Simulation summary

| compound | symmetry | method | shear modulus [GPa] | E [GPa] |
|---|---|---|---|---|
| AlMgO₅P | P2₁/c | r2SCAN+rVV10 | 46 | 119 |
| H₄Nb₅ | Cccm | r2SCAN | 58 | 158 |